Simulation summary

Crystal	Space group	Case	Theory	Remark	Result
amorphous SiO<sub>2</sub> with 4.1 OH/nm²	-	reaction O-H* + MoOCl4 → O-MoOCl3* + HCl at a full inhibitor layer of acetic acid (bound by AcOH + OH* → C2H3O2* + H2O; 3.4 per nm²), 1.45 nm² cell, gas at 10 Pa	transition-state theory on rev-vdW-DF2//r2SCAN+rVV10	not checked against measurements; an unconfirmed saddle; one patch of a glass that a learned potential made; the separated products may be too high; the slab has a lower form; with estimated vibrations	log10 of the net rate per site in s⁻¹, ignoring competing reactions (250 °C) -16.1; log10 of the net rate per site in s⁻¹, ignoring competing reactions (400 °C) -12.8; log10 of the net rate per site in s⁻¹, ignoring competing reactions (550 °C) -10.6
Ga<sub>2</sub>PtLi	Fm-3m, #225	-	r2SCAN with spin–orbit coupling	not checked against measurements	squared Drude plasma energy 45.8 eV²
Al<sub>3</sub>Ni<sub>5</sub>	Cmmm, #65	exchange of a host Al atom with a neighboring Al vacancy, 3.31 Å jump with fractional vector 0.5, 0.06, 0, from the 4j Al site to an equivalent one, with the a axis shorter than b	r2SCAN + a wind-force scattering model	this method missed its lab check; its sign is often wrong in transition metals	electron-wind coefficient K, the wind's effective charge times the resistivity (negative if pushed along the electron flow) (current along the jump) 74 μΩ cm
freestanding anatase-phase (I41/amd) TiO<sub>2</sub> nanosheet with (100) faces and 8 cation layers	-	2×1 cell, with 7 H2O taken up on each face per 72 Å² cell	LDA on r2SCAN+rVV10 geometries	not checked against measurements; some molecules are loosely bound and turn easily; sensitive to the arrangement of H	magnitude of the difference between its faces' vacuum levels 0.00 eV
reaction Al(CH3)3* → Al(CH3)2* + CH3* on Al-terminated θ-CuAl2(001) precovered with 2.2 hfac per nm²	-	1.83 nm² cell, hfac: hexafluoroacetylacetonate	RPBE//rev-vdW-DF2	the layer rearranges into a lower form than its reference; the surface itself rearranges; counts from the reactant's rearranged layer; the search may have missed a lower arrangement of the layer; the reactant is unbound in this method, so this means little	activation barrier from the adsorbed reactant 1.29 eV
C–Si pair (neutral atoms, isolated)	-	lowest electronic state found, classical scattering by the repulsive part of the potential, by centre-of-mass energy	scalar-relativistic MP2	not checked against measurements; less sure, as one determinant describes the pair poorly	momentum-transfer cross section (at 100 eV) 1.80 Å²; momentum-transfer cross section (at 300 eV) 0.896 Å²; momentum-transfer cross section (at 1000 eV) 0.374 Å²; momentum-transfer cross section (at 3000 eV) 0.135 Å²
AlN (wurtzite), Zn content 4.17% and Si content 4.17% of cation sites	-	stress-free, one quasi-random Al44Zn2Si2N48 cell, lowest unconstrained path found for polarization reversal in 48 formula units	r2SCAN+rVV10	-	volume per cation site (at the transition state) 21.16 Å³; c/a ratio (at the transition state) 1.622; theoretical band gap (at the transition state) 3.89 eV
reaction Ru(Me-amd)* → Ru* + Me-amd* on Al-terminated RuAl(100)	-	Me-amd: N,N'-dimethylacetamidinate	r2SCAN+rVV10//rev-vdW-DF2	the same calculation in rev-vdW-DF2 missed its lab check	activation barrier from the adsorbed reactant 0.59 eV
RhSi	Pnma	randomly placed Rh atoms on Si sites, 3.0 per 100 lattice sites, or 6% of the Si sites	PBEsol	a cell changed shape, which a film might not allow	typical distance from Si to the nearest Si 2.65 Å; typical distance from Si to the nearest Rh 2.39 Å; typical distance from Rh to the nearest Rh 2.82 Å
polar orthorhombic (Pca21) HfO2 with Al on 3.12% of the cation sites and Nb on 3.12% of the cation sites	-	stress-free, one quasi-random Hf30AlNbO64 cell, uniform polarization reversal with the polar and spacer layers swapping roles	PBEsol	not checked against measurements	switching barrier 66.0 meV per formula unit; energy of the reversed state relative to the start, with the dopants left in place -1.8 meV per formula unit; spontaneous polarization (half the charge switched along c) 52.3 μC/cm²
SiH<sub>4</sub> on an amorphous HfO<sub>2</sub> film surface with [OH] = 6.7 nm⁻²	-	coverage 0.84 per nm², intact	ωB97M-V//r2SCAN+rVV10	not checked against measurements; one small patch, and a learned potential made the glass	adsorption energy (negative if bound) -0.45 eV
amorphous In-Zn-O with In:Zn = 1:1	-	O atom (of a hydroxyl; neighbours In at 2.15 Å (which has 6 O), In at 2.16 Å (5 O), In at 2.64 Å (6 O); H at 0.970 Å; 0.97 Å from the defect) at interstitial H (charge +1; as a hydroxyl; nearest metals In at 2.5 Å, In at 2.6 Å, In at 2.9 Å, In at 3.2 Å and Zn at 3.2 Å), 1 eV broadening, energy scale calibrated to ZnO's measured peak	r2SCAN with half a core hole	not checked against measurements; a learned potential made the glass; includes a lasting rearrangement of the glass	peak cross-section of the O K-edge absorption (1st of 2 peaks) 1.36 Mb; peak cross-section of the O K-edge absorption (2nd of 2 peaks) 0.87 Mb
Si0.5Ge0.5(100)-(2×1), with one Cl on each dimer atom	-	etch step (*Ge)(*Si)SiCl2 + Cl(g) → (*Si)SiCl3 + *Ge• (Cl• breaking the Si-Ge back bond, from the Si side; once the site has reacted with 1 Cl2), 1.22 nm² cell	r2SCAN+rVV10	includes the strain of a crowded layer; one random arrangement of the alloy; without the halogen atom's spin-orbit coupling	zero-point correction to the adsorption energy before reaction 0.01 eV
half-Heusler MgCuBi	F-43m	r2SCAN structure	HSE06 + Boltzmann transport with a constant mean free path	the same calculation in r2SCAN missed its lab check	ordinary weak-field Hall coefficient at 295 K (negative if electron-like) 1.50 ×10⁻¹⁰ m³/C
W(110) (clean surface)	-	reaction C3H7Si* → C3H7* + Si* at a full inhibitor layer of trichloro(propyl)silane (bound by Si(nPr)Cl3 → SiC3H7* + 3 Cl*; 1.3 per nm²), 1.48 nm² cell	r2SCAN+rVV10	-	Bader charge of the reacting W atom at the transition state 0.22 e; Bader charge of the reacting Si atom at the transition state -0.03 e; Bader charge of the reacting C atom at the transition state -0.48 e
3C-SiC	-	Ni at the Si position (NiSi), net spin 1 μB at charge +1 and 2 μB at charge 0	r2SCAN	-	mass-weighted displacement ΔQ between the charge states (+1/0) 1.16 amu^½ Å; largest displacement of an atom between the charge states (+1/0) 0.08 Å